First-principles data

Task: estimate the r2SCAN+U result for CuCo2O4H in P321, #150 (NM calculation).
Answer: mean atomic volume 9 Å³ per atom